[r2SCAN meta-GGA] beta-trisilicon tetranitride, Si-site C complexed with Si-site Ge, charge 0, Cs symmetry, atom: the defect's C, with 4 N as neighbours: Einstein frequency along the stiffest axis (all other atoms fixed) = 791 cm-1, single-atom vibrational frequency along the axis of intermediate stiffness with all other atoms frozen = 783 cm-1, single-atom vibrational frequency in the softest direction with all other atoms frozen = 735 cm-1
[r2SCAN + T-matrix and Boltzmann transport] monoclinic gallium sesquioxide, Ga-site Ni, octahedral Ga site, charge -1, 2 unpaired electrons, no free-carrier scattering, 1e20 defects/cm³, averaged over directions (remark: this method missed its lab check on dopants that give free carriers; the defect's scattering is probably a little low; leaves out scattering by the defect's spin or reorientation): lattice thermal conductivity at 300 K with defect scattering from force-constant changes only = 18.2 W/m·K
[DFT (PBEsol)] anatase TiO2 with 4 Si for Ti in 8 formula units, one quasi-random cell, stress-free, space group P2221, the ideal anatase cell's axes a ≤ b (remark: the same calculation in r2SCAN+rVV10 missed its lab check): soft-mode wavenumber along a = 319 cm-1, polar soft-mode frequency ωSM along b = 319 cm-1, polar soft-mode frequency ωSM along c = 262 cm-1, a-axis soft-mode contribution normalized to the a-axis ionic dielectric constant = 0.10, soft-mode share of the b-axis lattice permittivity = 0.10, Δε_soft/ε_ion along c = 0.13
[r2SCAN+rVV10 with HSE06 band edges] molybdenite (moly disulfide) (space group P63/mmc), Mo-site La, optimal growth conditions for doping, La at -5.71 eV and Mo at -2.15 eV on a chemical-potential scale where the pure elements are 0 (remark: not checked against measurements): formation energy (charge -3, Fermi level at VBM) = 8.40 eV
[PBEsol (partly with r2SCAN force constants) + T-matrix and Boltzmann transport] 2H-aluminium nitride, interstitial O atom, N_defect = 1E+20 cm-3, zero defect charge (remark: the same calculation in r2SCAN missed its lab check): lattice thermal conductivity perpendicular to the c axis at 300 K = 178 W/m·K, κL ∥ c at 300 K = 160 W/m·K
[rev-vdW-DF2] CH3C(CH)NCCH* → CH3C(C)NCCH* + H* on Co/Si-terminated CoSi(100): C-H bond length in the transition state (breaking bond) = 1.72 Å, magnitude of the imaginary vibrational wavenumber at the saddle point, slab kept rigid = 598 cm-1, q_Bader(ads) at the TS = -1.82 e, zero-point energy correction to the forward activation energy = -0.17 eV
[RPBE + transition-state theory with r2SCAN vibrations] hafnium monosilicide (space group Pnma), Hf vacancy (remark: the same calculation in r2SCAN missed its lab check on diffusion in compounds): base-10 logarithm of the b-axis defect diffusivity in cm²/s at 300 °C = -29.3
[ωB97M-V//r2SCAN+rVV10] Si(100)-(2×1) with one Si–NH2 and one Si–H per dimer and all Si–NH2 sites along the same edge of the row, reaction Si-H* + SiMe3(NMe2) → Si-NMe2* + SiHMe3 (SiMe3(NMe2) = (dimethylamino)trimethylsilane), 1.18 nm² supercell (remark: not checked against measurements): energy of the adsorbed products relative to the separated reactants = -0.30 eV, overall reaction energy, separated reactants to separated products = 0.03 eV, reaction energy for desorption of the gaseous product = 0.33 eV